Computed values

[r2SCAN meta-GGA] ScCuZrSe4 in #74, neutral selenium vacancy defect (next to 1 Cu, 2 Sc and 1 Zr), 28-atom cell (remark: doubtful): total spin magnetic moment of the cell = 0.444 Bohr magnetons, largest on-site spin moment = 0.091 Bohr magnetons
[r²SCAN+D4] Li3LuBr6 in #5, neutral bromine vacancy defect (site 2 of 3), 30-atom cell: total spin magnetic moment of the cell = 1 Bohr magnetons, largest on-site spin moment = 0.168 Bohr magnetons
[r²SCAN+D3(BJ)] NaGaGeO4 in I-4, neutral F interstitial, 35-atom cell: total spin magnetic moment of the cell = 1 Bohr magnetons, largest on-site spin moment = 0.627 Bohr magnetons
[DFT (PBEsol)] Zn3S2Se in #119, indium replacing zinc (next to 4 S), 1 in 15: total spin magnetic moment of the cell = 0.926 Bohr magnetons, largest on-site spin moment = 0.205 Bohr magnetons